Q: What does PET-OMat-S (machine-learned potential) give for Ni3CoInBi (P-6m2)?
A: The Hill-averaged shear modulus GH is 24.63 GPa, the aggregate Young's modulus Y (VRH) is 69.49 GPa, the elastic tensor component C11 is 184.6 GPa, the elastic tensor component C12 is 155.5 GPa, the elastic tensor component C13 is 63.96 GPa and the elastic tensor component C33 is 233.2 GPa.

Q: What does HSE06+D3 give for HfSnPtSe6 (R3) (external pressure of 1 GPa)?
A: The cell volume per atom is 24.1 Å3/atom.

Task: estimate the PET-OMAD-S (machine-learned potential) result for SnPb4S2Te3 (I4mm) (ε_biax = +1.6% in the (001) plane).
Answer: cell volume per atom 31.0 Å3/atom

Task: estimate the SevenNet-0 (machine-learned potential) result for chalcopyrite CGSe (ε_biax = -0.8% in the (110) plane).
Answer: E(ε) − E(0) 0.806 meV atom⁻¹ and mean in-plane stress (negative in compression) -0.720 GPa

Q: What does rVV10 give for 1T-platinum disulphide (P-3m1) (ε_biax = +1% in the (10-10) plane) (remark: doubtful)?
A: The me* is 0.27 m0.

Q: What does LDA give for AlNi (C2/m)?
A: The N(E) within ~0.2 eV of EF is 0.400 states/eV per atom.

Q: What does PBEsol give for FeCoPtNi (P2/m) (-1% biaxial strain in the (100) plane)?
A: The N(E) within ~0.2 eV of EF is 0.891 states/eV per atom, the Fermi velocity averaged over the Fermi surface is 3.284 10⁵ m/s, the spin polarization near the Fermi level is -54.48 %, the max. atomic spin moment ms is 2.841 Bohr magnetons, the E(ε) − E(0) is 3.778 meV atom⁻¹ and the mean in-plane stress (negative in compression) is -4.911 GPa.

Task: estimate the Stillinger-Weber (force field) result for HgCd2S2Se (P3m1) (remark: without LO-TO splitting).
Answer: highest Γ-point phonon frequency 369 cm-1

Q: What does r2SCAN give for TiMoTaC3 (C2/m)?
A: The D_calc is 9.465 g/cm3, the average nearest-neighbor distance is 2.178 Å, the cell parameter a is 5.371 Å, the unit-cell parameter b is 9.320 Å, the c-axis lattice parameter is 5.366 Å and the β (conventional cell) is 109.5 °.

Q: What does HSE06 give for Cu2ZnSiTe4 (P1)?
A: The median of the optical transition energies is 4.350 eV.

Q: What does r2SCAN give for MnNi6Hg (P4/mmm)?
A: The ΔEf is 0.03 eV per atom.

Q: What does r2SCAN give for BaLaNiSbO6 (Cm) (external pressure of 8 GPa)?
A: The max. atomic spin moment ms is 1.673 Bohr magnetons.

Task: estimate the SG4 result for AgHBr2 (I4/mcm).
Answer: me* 0.19 m0

Q: What does HSE06 give for Y4Ni3Pt (P4/mmm)?
A: The N(E) within ~0.2 eV of EF is 0.407 states/eV per atom.

Q: What does HSE06 give for LiCuIn2Se2S2 (C2)?
A: The ΔEf is -0.82 eV per atom.

Task: estimate the SevenNet-0 (machine-learned potential) result for CdIn3Ir4Rh4Al4 (P-43m).
Answer: ΔEf -0.54 eV per atom

Q: What does r2SCAN give for Sr2CaRuO6 (I4/m) (-1.6% biaxial strain in the (001) plane)?
A: The cell parameter a is 5.589 Å, the c-axis lattice parameter is 8.494 Å, the D_calc is 5.162 g/cm3, the average nearest-neighbor distance is 2.070 Å, the shortest Ru–neighbor distance in the first coordination shell is 1.882 Å and the maximum first-shell Ru–neighbour separation r_max is 1.968 Å.

Task: estimate the HSE12 result for AgBC4N4 (silver tetracyanoborate) (P-43m) (ε_biax = -1.6% in the (001) plane).
Answer: photon energy at which the absorption coefficient reaches 10 μm⁻¹ 6.566 eV, R at 589 nm 4.887 %, index of refraction at 589 nm 1.568, extinction coefficient κ (λ = 589 nm) 0.000, index of refraction at 193 nm 2.090 and extinction coefficient κ (λ = 193 nm) 0.008

Q: What does r2SCAN give for Zr2Cu3AgSi4 (C222)?
A: The cell parameter a is 5.356 Å, the unit-cell parameter b is 10.41 Å, the c-axis lattice parameter is 5.361 Å, the D_calc is 6.593 g/cm3 and the average nearest-neighbor distance is 2.440 Å.

Task: estimate the PET-OMat-S (machine-learned potential) result for Mg2ZrTaN4 (Imma) (Imma chemical order, 62% hetero-pairs).
Answer: cell volume per atom 10.9 Å3/atom

Task: estimate the PBEsol+DMFT result for MnFeGe (Pmmn).
Answer: largest long-lived d-shell local moment in the paramagnetic state 3.030 Bohr magnetons and max. instantaneous d moment 3.301 Bohr magnetons

Q: What does GFN1-xTB (tight binding) give for 1T-niobium(IV) sulfide (-2.4% uniaxial deformation along [1-100])?
A: The N(E) within ~0.2 eV of EF is 1.068 states/eV per atom, the Fermi velocity averaged over the Fermi surface is 2.237 10⁵ m/s, the E(ε) − E(0) is 2.451 meV atom⁻¹ and the axial stress under uniaxial loading (tensile positive) is -2.397 GPa.

Task: estimate the SevenNet-l3i5 (machine-learned potential) result for Cu3HgTe4 (P-43m).
Answer: Hill-averaged shear modulus GH 12.18 GPa, aggregate Young's modulus Y (VRH) 33.78 GPa, elastic tensor component C11 61.81 GPa, elastic tensor component C12 43.49 GPa, elastic tensor component C44 14.74 GPa and Poisson's ratio (Hill) 0.387

Task: estimate the PBEsol result for K5PdAgO2 (P4/mmm) (-1% uniaxial deformation along [001]).
Answer: E(ε) − E(0) 0.696 meV atom⁻¹ and axial stress under uniaxial loading (tensile positive) -0.704 GPa